First-principles data

Formula & Space group & Functional & Hole effective mass m$_{h}$* harmonically averaged over directions [m_0] & Hill-averaged shear modulus G$_{H}$ [GPa] & Hill Young's modulus E$_{H}$ [GPa] & VRH Poisson's ratio & Theoretical Vickers hardness (H$_{v}$, empirical model) [GPa] \\
\hline
GaAlB2N4 & Amm2 & DFT-PBEsol & 0.619 & 178.4 & 437.4 & 0.226 & 26.94 \\